According to transition-state theory on optB88-vdW//r2SCAN+rVV10, the reaction HfCp(OMe)3 → C8H13HfO3* + H* (by C-H scission; HfCp(OMe)3 = (cyclopentadienyl)trimethoxohafnium) at a full inhibitor layer of butanethiol (bound by BuSH → C4H9S* + ½ H2; 5.7 per nm²) on bare Ru(0001) (1.57 nm² cell, gas at 10 Pa) (remark: not checked against measurements; from a constrained structure, not a true saddle; the inhibitors move aside, over an unknown barrier; with estimated vibrations) has an Arrhenius activation energy at 250 °C, relative to the adsorbed state of 4.07 eV, a log10 k_fwd (k_fwd in s⁻¹, adsorbed reactant) at 250 °C of -30.8 and a log10 of the probability of reaction per gas-surface collision at 250 °C of -43.4.